Computed values

W3Te5O (space group Cm) by r2SCAN+rVV10 → ΔHf -0.31 eV per atom
ScGeSbTe₄ (space group R3m), (0001) in-plane biaxial strain of +1.5% by r2SCAN+rVV10 → wavenumber of the lowest-lying optical phonon at the Brillouin zone centre (negative if imaginary) 33.30 cm-1